Computed values

| crystal | system | method | remark | ground-state q_Bader(O) [e] | Bader charge on core-ionised O, counting the hole's positive charge [e] | increase in the adsorbate's Bader electron population with the core hole (an overestimate of the charge transfer) |
|---|---|---|---|---|---|---|
| α-cristobalite SiO2(101) with 4.9 single silanols per nm² | O atom (in C2H6InO3; bonded to 2 O) of the adsorbed product of the step O-InMe2* + O3 → O-InMe(OOOMe)* (earlier: InMe3 binds at O-H and loses Me as CH4), coverage 0.61 per nm² | r2SCAN on r2SCAN+rVV10 geometries | the product may have lower forms | -0.07 | 0.02 | 0.12 |